rev-vdW-DF2 predicts that Al(Me-amd)Cl adsorbed on Al/Cu-terminated η2-CuAl(001) (axes b < c < a) (Me-amd: N,N'-dimethylacetamidinate) has a shortest adsorbate-to-substrate Al–Cu bond distance of 2.38 Å, a shortest Al_ads–Al_surf distance of 2.86 Å, a shortest adsorbate-to-substrate N–Al bond distance of 1.99 Å, a shortest adsorbate-to-substrate C–Al bond distance of 2.08 Å, an aluminum–nitrogen bond length in the adsorbate of 1.95 Å and a maximum C-N bond length within the adsorbate of 1.55 Å.
rev-vdW-DF2 gives Al(CH3)Cl2 adsorbed on the Al/Cu-terminated (101) surface of θ-CuAl2 a shortest adsorbate-to-substrate Al–Cu bond distance of 2.38 Å, a shortest Al_ads–Al_surf distance of 2.98 Å, a shortest adsorbate-to-substrate Cl–Al bond distance of 2.31 Å, an aluminum–carbon bond length in the adsorbate of 1.95 Å, a carbon–hydrogen bond length in the adsorbate of 1.10 Å and a maximum Al-Cl bond length within the adsorbate of 2.42 Å.